{"formula": "ordered RbInAs0.75P0.25", "sg": "P1", "case": "lattice fixed to that of K4In4As3P", "xc": "RS-DDH", "calculated E_gap [eV]": 1.14}